Calculated properties

rhombohedral PbSnSe2(11-20) surface (space group No. 166), 6.4 Å film by PET-OMAD-S (machine-learned potential) => surface energy 0.6 J/m2
wurtzite InSb(11-20) surface (space group No. 186), 9.1 Å film by DFT (PBE) (remark: doubtful: it includes the strain energy of another functional's geometry) => surface energy 0.3 J/m2
monoclinic CoNiSi2(001) surface (space group No. 4), 13.3 Å film by PET-OMat-S (machine-learned potential) => surface energy 1.1 J/m2
Mg5ZnO6 (space group P31m), (10-10) surface, 14.9 Å film by DFT (PBE) => surface energy 1.3 J/m2